Formula, Case, Functional, Mean bond length around Nd [Å], Effective number of nearest neighbors of O
polar Pca2₁ phase of HfO2 with 6.25 cat.% Nd and compensating vacancies on 1.56% of O sites, "(111) film at 0% biaxial strain, one quasi-random Hf30Nd2O63 cell", r²SCAN+rVV10, 2.345, 3.3